[optB88-vdW] Au6LiAg in Cmmm, #65: density of states within about 0.4 eV of the Fermi energy = 0.275 states/eV per atom
[HSEsol] Cu2MoBr6 in R-3, #148, (0001) plane strained biaxially by +2.4%, remaining dimensions unchanged: largest on-site spin moment = 1.732 μ_B
[hybrid DFT (HSE06)] TiIr4Pt in F-43m, #216: theoretical band gap E_g = 0.0 eV
[DFT (PBEsol)] Au3InSnBi in R3: bulk elastic modulus = 87 GPa
[DFT (PBEsol)] Cd4MgHgSe5Te in Cm, #8: formation energy = -0.6 eV/atom
[DFT (PBEsol)] ScTaP in P4/nmm: lowest zone-centre optic mode frequency (negative when imaginary) = 141.1 cm^-1
[hybrid DFT (HSE06)] Cd2Hg2ZnS5 in R3m, +1.5% biaxial strain in the (0001) plane: theoretical E_g (direct) = 1.154 eV, strain-induced change in total energy = 3.516 meV atom⁻¹, mean in-plane normal stress in the tension-positive convention = 1.518 GPa
[optB86b-vdW] BaLu2O4 in Cmcm: theoretical band gap E_g = 2.8 eV
[HSE06+D3(BJ)] tungstenite (tungsten disulphide) in P63/mmc, #194, P = 4 GPa: theoretical band gap E_g = 1.3 eV [experiment: WS2 (2H, P63/mmc) at ambient pressure: band gap = 1.4 eV (bulk, indirect)]
[MS-B86bl] Hf2GaBi3 in P-4m2: formation energy = -0.2 eV/atom
[DFT (r2SCAN)] BaScSn in P4/nmm, #129: formation energy = -0.7 eV/atom
[PET-OMAD-S (machine-learned potential)] ordered CsAuZn0.5Hg0.5Te2 in C222, #21: bulk elastic modulus = 16 GPa